Calculated properties

compound  case  theory  remark  Mo 3d5/2 core-level binding energy relative to E$_{F}$ (calibrated against one experimental peak) [eV]  XPS chemical shift of Mo 3d5/2 from the substrate component [eV]
clean Mo(110)  surface Mo atom (bonded to 10 Mo, and to 2 F of the adsorbate; 0.1 Å above the adsorbate-free surface's top heavy atom) beside reacted F2 (split into 2 × F (on Mo)), at a coverage of 0.89/nm²  PBEsol ΔSCF on r²SCAN+rVV10 geometries  its lab check passed, but had no case like this; other products may be lower  228.01  0.12